Computed values

With DFT-PBE, we obtain for Pt (platinum) (at 10 GPa) a N(E) within ~0.2 eV of EF of 1.697 states/eV per atom and an average vF of 4.504 10⁵ m/s.
Calculations on Sr3NBi (space group Pm-3m) with DFT-PBEsol yield a ν_VRH of 0.174, a polycrystalline longitudinal sound velocity of 4.171 km/s, a polycrystalline transverse sound velocity of 2.621 km/s and a Debye temperature (elastic) of 283.6 K.